rearranged form of fluorinated wurtzite ZnO(10-10), with F, recoil ejection of F from the surface, kick along the outward normal to the F atom, which has 3 F-Zn bonds to the surface and lies 1.93 Å below the highest atom, 1.34 nm² cell at 0 K, one trajectory after a recoil of 7.238 eV by r2SCAN molecular dynamics -> kinetic energy of the F along the normal (at 64.09 fs) 1.00 eV, kinetic energy of the F along the normal (at 81.53 fs) 0.77 eV
(110) surface of aluminum, initially bare, with 2.2 fluorine atoms added per square nanometer, recoil ejection of F from the surface, kick along the outward normal to the F atom, which has 1 F-Al bond to the surface and is outermost, 0.90 nm² cell at 0 K, one trajectory after a recoil of 7.01 eV by r2SCAN molecular dynamics -> kinetic energy of the F along the normal (at 6.65 fs) 5.52 eV, kinetic energy of the F along the normal (at 14.4 fs) 3.90 eV, kinetic energy of the F along the normal (at 21.99 fs) 2.92 eV, kinetic energy of the F along the normal (at 32.55 fs) 2.20 eV, kinetic energy of the F along the normal (at 44.51 fs) 1.81 eV, kinetic energy of the F along the normal (at 55.23 fs) 1.63 eV